First-principles data

HSE06 ΔSCF gives the mean line of the regular Si atoms inside the 3C-SiC in a stack of SiO2 on 3C-SiC(001) (remark: one small model of the interface) a core-level Si 2p binding energy (from the valence band maximum of 3C-SiC, calibrated to one measured line) of 99.17 eV.